DFT results

HSE06 (relaxed in HSE06) run on H interstitial defect in amorphous InGaZnO4, 168-atom model no. 4, E_F = E_CBM, chemical potential from ½H2 (remark: a learned potential made the glass; not checked against measurements) finished: lowest defect formation energy over all sites, charge state +1 = -1.08 eV, minimum formation energy across sites in the -1 charge state, excluding non-hydride configurations at -1 = 0.64 eV